First-principles data

Cs2SnI3Br (I4mm) / DFT-LDA (remark: doubtful) / lowest optical phonon at the zone centre (negative if imaginary) -25.26 cm⁻¹
rhombohedral N₂NaTa (R-3m) / r²SCAN / calculated band gap 1.59 eV
cubic AlNiP (F-43m) / SOGGA11 / lowest optical phonon at the zone centre (negative if imaginary) 217.6 cm⁻¹
monoclinic Cl₅CrLi₂O (Cm) / HSE / largest spin moment on one atom 1.000 μB
tetragonal titanium monosilicide (TiSi) (P4/mmm), on the lattice of TiAl / r²SCAN / mean distance to the nearest neighbour 2.816 Å / mean distance from the Si site to its 12 nearest neighbours 2.832 Å
cubic lead disulfide (PbS₂) (Fd-3m), on the lattice of SnS2 / HSE / mean distance to the nearest neighbour 2.625 Å / mean distance from the Pb site to its 6 nearest neighbours 2.625 Å
tetragonal AuIr₄Ni (P4/mmm) / GAM / volume 14.5 Å³/atom
RhIn2 (Cmc21) / GGA-PBEsol / formation energy -0.27 eV/atom